DFT results

A neutral titanium vacancy defect (Vac_Ti) in titanium trialuminide (R-3m) (simulation box of 36 atoms) was studied in DFT (PBEsol), where its electronic density of states near the Fermi level (within about 0.4 eV) equals 0.562 states/eV per atom.
A silicon-for-gallium substitution (Si_Ga) (6-fold site) in Ga3NiSr (I4mm) (16.7% Si doping) was studied in r2SCAN meta-GGA, where its electronic density of states near the Fermi level (within about 0.4 eV) equals 0.440 states/eV per atom.